Calculated properties

1. CH3F2NOS [P-1], at 2 GPa: r2SCAN+D3(BJ) (remark: without LO-TO splitting) highest zone-center phonon frequency 3183 cm-1
2. CaIn2Se4 [P-42m, No. 111]: hybrid DFT (HSE06) (remark: without LO-TO splitting) highest zone-center phonon frequency 226 cm-1
3. HgZn4S2Te3 [R3m]: DFT-PBEsol (remark: without LO-TO splitting) highest zone-center phonon frequency 318 cm-1
4. MoTiCSi [R3m]: PET-MAD-S 1.6 (machine-learned potential) (remark: without LO-TO splitting) highest zone-center phonon frequency 627 cm-1
5. OsPd8 [I4/mmm, No. 139]: PET-OMat-S (machine-learned potential) (remark: without LO-TO splitting) highest zone-center phonon frequency 202 cm-1
6. CoPdB2 [Pmc21]: SevenNet-l3i5 (machine-learned potential) (remark: without LO-TO splitting) highest zone-center phonon frequency 751 cm-1
7. Mn8Sn [I4/mmm, No. 139]: DFT-PBEsol (remark: without LO-TO splitting) highest zone-center phonon frequency 330 cm-1
8. MoPd5 [P-62m, No. 189]: EAM (force field) (remark: without LO-TO splitting) highest zone-center phonon frequency 198 cm-1